Calculated properties

## Be₃SiP₂Se₂ in P4̄m2
HSE results
computed least direct gap: 2.08 eV
computed band gap with spin-orbit coupling: 2.00 eV

## Hg₅CuCsAs₄Se₁₂ in I4̄
HSE results
computed least direct gap: 1.92 eV
computed band gap with spin-orbit coupling: 1.91 eV

## inverse perovskite BaLiF₃
HSE results
computed least direct gap: 8.73 eV
density: 5.23 g/cm³
energy above competing phases: 18 meV/atom
measured: band gap = 9.8 eV, density = 5.237 g/cm³ (cubic, 293 K, X-ray density)

## Ge₄AsTe₄ in Cm
HSE results
computed least direct gap: 0.70 eV

## Zn₁₁SiSb₉As in P1
HSE results
computed least direct gap: 0.62 eV

## Ga₈In₄Zn₂Li₆Se₁₂S₅ in P3m1
HSE results
computed least direct gap: 1.45 eV
computed band gap with spin-orbit coupling: 1.42 eV

## Cu₄Tl₃RbO₄ in Cm
r2SCAN+U results
computed least direct gap: 1.54 eV
computed band gap with spin-orbit coupling: 1.15 eV

## Ra₃AcB₃O₉ in R3̄
HSE results
computed least direct gap: 5.43 eV
computed band gap with spin-orbit coupling: 5.37 eV